| Formula | Space group | Theory | Remark | Electrons' part of the Pockels coefficient (r33) [pm/V] | Electrons' part of the Pockels coefficient (r23) [pm/V] | Electrons' part of the Pockels coefficient (r51) [pm/V] | Electrons' part of the Pockels coefficient (r13) [pm/V] | Electrons' part of the Pockels coefficient (r42) [pm/V] |
|---|---|---|---|---|---|---|---|---|
| La₃ScO₆ | Cmc2₁ | r²SCAN | signs depend on the cell's orientation | 1.16 | -0.59 | -0.64 | -0.65 | -0.58 |